Simulation summary

| crystal | symmetry | system | method | Hf–neighbour distance averaged over the 2 closest atoms [Å] |
|---|---|---|---|---|
| CdZrHfC | Amm2, #38 | (1,1) superlattice | r²SCAN | 2.262 |